Compound  Symmetry  System  Theory  Remark  Result
unsupported 5-cation-layer Hf$_{0.5}$Zr$_{0.5}$O$_{2}$ (101) slab cleaved from the tetragonal P42/nmc phase  -  indexed on a 3.6 × 3.6 × 5.2 Å cell, Hf and Zr in alternate planes, bare  LDA on r2SCAN+rVV10 geometries  not checked against measurements  surface formation energy (mean of both faces) 1.44 J/m2; excess energy over the monoclinic bulk crystal (space group P21/c) 491.0 meV per cation; bulk energy of the parent phase with respect to monoclinic P21/c bulk 84.7 meV per cation; size of the vacuum-level shift from one face to the other 0.01 eV
LiIr  P-6m2  r2SCAN structure  r2SCAN  -  resistivity–mean free path product for transport along a, constant-λ approximation 5.35 ×10⁻¹⁶ Ω m²; (ρ₀λ)_c, constant mean free path 963 ×10⁻¹⁶ Ω m²; ρ×λ figure of merit (constant mean free path, from the isotropic average of the conductivity tensor) 8.00 ×10⁻¹⁶ Ω m²
orthorhombic Hf$_{0.5}$Zr$_{0.5}$O$_{2}$ film between (001)-oriented tungsten electrodes, with 6.0 extra oxygen atoms per square nanometer  -  O atom (bonded to 1 W at 2.05 Å and 2 Zr at 2.14 to 2.19 Å; 2.6 Å from the defect's centre; 2.0 Å into the orthorhombic Hf0.5Zr0.5O2 from the electrode's outer plane that the polarization points towards) at H on O's site (1.1 Å outside the electrode's outer plane that the polarization points towards) in a stack  r2SCAN ΔSCF  atoms' shifts narrowly missed their lab check; one small model of the interface; the stack has a lower, rebuilt form; includes a wider rearrangement of the stack; the oxide's binding energies are probably too high  O 1s BE (vs. E$_{F}$, calibrated to one measured line) 530.41 eV
Heusler LuNi2Sn  Fm-3m  r2SCAN structure  PBEsol + Boltzmann transport with a constant mean free path  not checked against measurements  three-axis-averaged transverse orbital Δρ/ρ(0) at Bℓ = 100 T nm (ℓ the mean free path) 1.8 %; three-axis-averaged transverse orbital Δρ/ρ(0) at Bℓ = 1000 T nm (ℓ the mean free path) 42 %; longitudinal orbital magnetoresistance Δρ/ρ at Bℓ = 100 T nm, averaged over three axes 0.97 %; longitudinal orbital magnetoresistance Δρ/ρ at Bℓ = 1000 T nm, averaged over three axes 18 %
Sr-doped tetragonal (P42/nmc) Hf$_{0.5}$Zr$_{0.5}$O$_{2}$ with Sr on 3.12% of cation sites and compensating vacancies on 1.56% of O sites  -  clamped to the polar phase's (111) plane at -1% biaxial strain, in its own lowest orientation, one quasi-random Zr16Hf15SrO63 cell  r2SCAN  the same calculation in r2SCAN+rVV10 missed its lab check; the tetragonal cell is distorted, and is tetragonal only on average  average low-frequency dielectric constant at constant strain 36.6; static κ normal to the film at fixed strain, fourfold axis about 55° off the film normal 32.1; lowest principal static dielectric constant at constant strain 24.9; middle eigenvalue of the static dielectric tensor at fixed strain 34.9; maximum principal static dielectric constant, strain-clamped 49.9
amorphous Ga-Zn oxide (Ga:Zn = 1:1)  -  Zn atom (neighbours O at 1.87, 1.92 and 1.97 Å; nearest metal Ga at 2.90 Å; 2.08 Å from the defect) at an O vacancy (charge +1; the missing O was bonded to 1 Ga and 2 Zn; nearest metals Ga at 1.8 Å, Zn at 2.1 Å, Zn at 2.2 Å, Ga at 2.9 Å and Ga at 3.3 Å)  HSE06 on r2SCAN geometries  a learned potential made the glass; this form is never the stable one in HSE06  l = 0 component of the spin population in the atom's PAW augmentation sphere 0.040 electrons; l = 1 projected spin population in the atom's PAW augmentation sphere 0.044 electrons; l = 2 spin population in the atom's PAW augmentation sphere 0.006 electrons
La-doped wurtzite Al$_{0.83}$Sc$_{0.17}$N with La on 4.17% of cation sites  -  stress-free, one quasi-random Al38Sc8La2N48 cell, lowest unconstrained path found for polarization reversal in 48 formula units  r2SCAN+rVV10  not checked against measurements  activation barrier for ferroelectric switching 68.5 meV per formula unit
InGaZnO$_{4}$ quenched into the amorphous state at 270 K ps⁻¹  -  O atom (bonded to 1 In and 3 Zn; 3.28 Å from the defect) at an O vacancy holding two H (charge +2; as one H on metal and a hydroxyl; the missing O was bonded to 2 In and 1 Ga; nearest metals Ga at 1.8 Å, In at 2.4 Å, Zn at 2.9 Å, In at 3.0 Å and In at 3.7 Å)  r2SCAN  such values missed their lab check; a learned potential made the glass  ¹⁷O NMR quadrupolar coupling parameter C_Q -2.99 MHz; EFG tensor asymmetry 0.33
monoclinic Hf$_{0.5}$Zr$_{0.5}$O$_{2}$, space group P21/c, with Ge substituted on 3.12% of the cation sublattice  -  stress-free, one quasi-random Zr16Hf15GeO64 cell  PBEsol  -  average low-frequency dielectric constant at constant strain 19.5; lowest principal static dielectric constant at constant strain 16.2; middle eigenvalue of the static dielectric tensor at fixed strain 20.0; maximum principal static dielectric constant, strain-clamped 22.3
a 6-atom Ni cluster on a free monolayer of MoS2, with one top S in 16 missing  -  lowest form found, unreacted with the surface  PBEsol  the same calculation in r2SCAN+rVV10 missed its lab check; each separated part has a vacancy of its own; rests on an intact structure that is metastable against reacting with the surface; the flat form isn't level  binding energy of one atom to the rest of the adsorbed cluster, relative to an isolated adatom (positive if bound) -0.52 eV
copper  Fm$\bar{3}$m, No. 225  interstitial C at the intrinsic stacking fault on (111)  PBEsol on r2SCAN geometries  not checked against measurements  minimum segregation energy over the fault sites (E$_{seg}$ < 0 when bound) -0.206 eV
Si vacancy (V_Si) near the interface of SiO$_{2}$ with the polar basal faces of 4H-SiC  -  1.3 Å into the 4H-SiC from interface 2, the C face, (000-1), of 4H-SiC against SiO2, at a site bonded to 4 C  HSE06  one site in one model; the defect moves or rebonds away from this site; this method missed its lab check  A$_{iso}$(C$\bar{1}$3) at the site of maximum spin density, q = +1 111.7 MHz